Simulation summary

Calculations on Hf0.5Zr0.5O2, polar orthorhombic phase (Pca21) ((111)-oriented film at +1% biaxial strain, single Hf16Zr16O64 special quasirandom structure, lowest unconstrained polarization-switching path found for 32 formula units) with HSE06 on r²SCAN+rVV10 geometries (remark: not checked against measurements) yield a ferroelectric switching energy barrier of 66.3 meV per formula unit.
With RPBE, we obtain for H2S on an otherwise clean Ru(0001) surface (coverage 0.99 per nm², reacted: split into S (on Ru) and 2 × H (on Ru), 2 S-H bonds opened) (remark: the same calculation in r2SCAN+rVV10 missed its lab check; other products may be lower) a reaction energy for chemisorption from the gas, with reaction at the surface (negative = exothermic) of -3.08 eV.
With ωB97M-V//ωB97X-D3(BJ), we obtain for the product complex of the gas-phase silylation Pt(CH3)3Cp + SiH4 → Pt(SiH3)(CH3)3 + CpH (multiplicity: singlet) (remark: not checked against measurements) a 298 K enthalpy referenced to the isolated reactants of -16.6 kJ mol⁻¹.
Calculations on a Ga atom (bonded to 5 O; 3.84 Å from the defect) at interstitial H (charge -1; as H on metal; nearest metals In at 1.9 Å, In at 1.9 Å, Ga at 2.7 Å, Ga at 2.8 Å and Ga at 3.3 Å) in amorphous indium-gallium oxide (1:2 In:Ga) with LAK on r²SCAN geometries (remark: such values missed their lab check; a learned potential made the glass; usually not the lowest form at this charge) yield a ⁷¹Ga NMR quadrupolar coupling parameter C_Q of -12.2 MHz.
Calculations on an O atom (bonded to 2 In, 1 Ga and 1 Zn; to 1 In, 1 Ga and 1 Zn without the defect; 3.41 Å from the defect) at interstitial H (charge +1; as a hydroxyl; nearest metals Zn at 2.6 Å, In at 2.6 Å, In at 2.7 Å, Ga at 3.3 Å and Ga at 3.6 Å) in InGaZnO4 in a low-density amorphous state at 4.75 g/cm³ with LAK on r²SCAN geometries (remark: such values missed their lab check; a learned potential made the glass; includes a lasting rearrangement of the glass) yield an oxygen-17 quadrupolar coupling C_Q of 3.08 MHz.
With rev-vdW-DF2, we obtain for the reaction N2H4* → 2 NH2* on Ir(111) precovered with 1.2 (MeCp) per nm² (in-plane cell area 1.61 nm²) a stretched N–N distance of the dissociating bond in the transition state of 1.87 Å, a ν_imag of the transition state (magnitude, slab frozen) of 338 cm^-1, a net adsorbate charge at the transition state from Bader analysis of 0.01 e and a ΔE_ZPE‡ for the forward reaction of -0.09 eV.
Calculations on a polar o-phase (Pca21) Hf0.5Zr0.5O2 (101) film with 4 layers of metal ions and vacuum on both sides (P ∥ c, alternating Hf/Zr planes, unpassivated) with r²SCAN+rVV10 (remark: not checked against measurements; includes the effect of the field from its faces' net charge) yield a half the slab's total excess 2D stress along the 5.04 Å lattice vector (tensile positive) of -3.12 N/m, an excess in-plane normal force per unit width per face perpendicular to the 5.04 Å cell edge (positive in tension) of 2.01 N/m and an excess shear stress abs(σ_12) per slab surface (axis 1 along the 5.04 Å lattice vector) of 0.16 N/m.
With DFT-HSE06, we obtain for a nearest-neighbor V_C–V_Si pair in 4H-silicon carbide (4H polytype, charge +1, spin 3/2, on the hexagonal site of C and the hexagonal site of Si, about C3v symmetry, nucleus: C with 4 Si at 1.88 to 1.89 Å, 2.91 Å from the atom with the most spin, mean of 3 alike) (remark: a state with opposed spins is lower; not HSE06's ground state) a carbon-13 contact hyperfine coupling of 5.50 MHz, a ¹³C anisotropic hyperfine parameter b (A∥ = a + 2b) of 1.58 MHz, a Voronoi spin population of the atom of 0.042 electrons, a PAW-sphere s spin population of the atom of 0.003 electrons and an atomic p spin population ρ_p (PAW sphere) of 0.023 electrons.